First-principles data

PBEsol predicts that F at the Σ9 symmetric tilt GB in fcc Ir with boundary plane (221) and tilt axis [11̄0] (with 1.13 solute atoms per square nanometre) (remark: the same calculation in r2SCAN missed its lab check) has an energy change on moving the solute from its most stable bulk Ir site to the most stable segregation site (negative if bound) of -1.73 eV.